HSE06 at r2SCAN's lattice predicts that the (V_N + B_Si) complex in disilicon dinitride oxide (space group No. 36) (charge 0, C1 symmetry) has a length of the defect's B-O bond of 1.378 angstrom. RPBE at r2SCAN's lattice gives a Bᵢ center in alpha-quartz silica (space group No. 154) (charge -1, C1 symmetry) a length of the defect's B-O bond of 1.319 angstrom.